| formula | symmetry | case | method | remark | result |
|---|---|---|---|---|---|
| orthorhombic NbCoB2 | Pnma | (010)-oriented surface, 6.3 Å thick film | DFT-HSE06 | doubtful: it includes the strain energy of another functional's geometry | γ_surf 3.52 J/m² |
| tetragonal Pt2AgGa2 | P4/mbm | (100)-oriented surface, 3.7 Å thick film | TASK | - | density of electronic states g(E) within roughly 0.2 eV on either side of the Fermi level 0.409 states/eV per atom |
| CrB-type ScSi | Cmcm | Ca substituting for Sc, 1 in 14 | r2SCAN+rVV10 | doubtful: it includes the strain energy of another functional's geometry | ΔE_sub 1.18 eV |
| hexagonal CoAl3 | P63/mmc | (0001)-oriented surface, 15.0 Å thick film | rVV10 | - | density of electronic states g(E) within roughly 0.2 eV on either side of the Fermi level 0.513 states/eV per atom |
| MgIn2Se2Te2 | C2 | - | r2SCAN+D4 | - | calculated band-gap energy 1.54 eV |
| cubic Ba6Sr2Pd | Fm-3m | neutral Sr on the Ba site (Sr_Ba), relative to the pure elements, supercell of 36 atoms | DFT-HSE06 | doubtful: it includes the strain energy of another functional's geometry | formation energy E_f 0.03 eV |
| hexagonal Ta5Si3N | P63/mcm | - | DFT-HSE06 | - | density of electronic states g(E) within roughly 0.4 eV on either side of the Fermi level 0.283 states/eV per atom |
| orthorhombic TiNbGaAl | Pmmm | Sn on the Al site (Sn_Al), sublattice concentration 1/8 | DFT-r2SCAN | - | density of electronic states g(E) within roughly 0.4 eV on either side of the Fermi level 0.513 states/eV per atom |
| SrV4O10 | P-1 | Ni substituting for V (site 3 of 4), 1 in 8 | DFT-r2SCAN | - | calculated largest eigenvalue gap in the neighborhood of the Fermi level 0.469 eV; calculated gap between the highest occupied and lowest unoccupied levels 0.035 eV |
| In4NAs3 | P21 | Pb substituting for In (site 2 of 4), 1 in 16 | DFT-r2SCAN | - | unit-cell edge length a 7.204 Å; lattice constant b 7.193 Å; c lattice constant 7.113 Å; average distance from the impurity site to the 2 nearest atoms 2.681 Å; relative variation of the volume per atom 1.339 % |
| monoclinic Y3CoTe | P21/m | (010)-oriented surface, 7.8 Å thick film | DFT-r2SCAN | doubtful: it includes the strain energy of another functional's geometry | γ_surf 1.02 J/m² |
| GeSiC | I-4m2 | Ga substituting for Si, 1 in 10 | DFT-HSE06 | - | ΔE_sub -0.43 eV |
| hexagonal CrFeAs | P-62m | Nb on the Cr site (Nb_Cr), sublattice concentration 1/9 | DFT-PBEsol | not the ground state | unit-cell edge length a 5.941 Å; c lattice constant 3.644 Å; average distance from the impurity site to the 15 nearest atoms 2.798 Å; relative variation of the volume per atom 1.508 % |
| orthorhombic ZrIBr2 | Amm2 | Se on the Br site (Se_Br) (site 1 of 3), sublattice concentration 1/16 | PET-OMat-S+D3(BJ) (machine-learned potential) | - | ΔE_sub 0.66 eV |
| cubic yttrium hexaboride | Pm-3m | Cl on the B site (Cl_B), sublattice concentration 1/24 | DFT-HSE06 | doubtful | ΔE_sub 4.53 eV |
| rock-salt lead polonide | - | (001)-oriented surface, 13.1 Å thick film | DFT-PBEsol | - | γ_surf 0.19 J/m² |
| La4Cu3Bi8 | P-4m2 | neutral Cu vacancy (site 1 of 3), 30-atom cell, from the pure elements | N12 | doubtful: it includes the strain energy of another functional's geometry | formation energy E_f 0.44 eV |
| orthorhombic VW2Si6 | C222 | (001)-oriented surface, 12.9 Å thick film | optB88-vdW | - | density of electronic states g(E) within roughly 0.2 eV on either side of the Fermi level 0.485 states/eV per atom |
| Ca2IrCuN | P4/mmm | Ru substituting for Ir, 1 in 6 | DFT-HSE06 | - | ΔE_sub 0.53 eV |
| tetragonal Sc3PdNi2 | P4/mmm | (110)-oriented surface, 6.7 Å thick film | WC | doubtful: it includes the strain energy of another functional's geometry | γ_surf 1.59 J/m² |
| Ag2HfCl6 | - | Pb on the Ag site (Pb_Ag) in a sheet, sublattice concentration 1/8 | r2SCAN+rVV10 | doubtful | calculated largest eigenvalue gap in the neighborhood of the Fermi level 3.069 eV |
| tetragonal Sr6InAl | I4/mmm | - | DFT-PBEsol | without LO-TO splitting | highest phonon wavenumber at q = 0 (without LO–TO splitting) 163 1/cm |
| tetragonal Y5Sn3 | I4/mcm | (101)-oriented surface, 10.8 Å thick film | DFT-r2SCAN | - | nearest-neighbor distance averaged over all atoms 3.094 Å; slab thickness between the outermost nuclei 9.481 Å; shortest interatomic distance 3.000 Å |
| orthorhombic Zr3Ti3V4Si6 | Amm2 | neutral interstitial vanadium, relative to the pure elements, supercell of 32 atoms | DFT-r2SCAN | - | formation energy E_f 2.37 eV |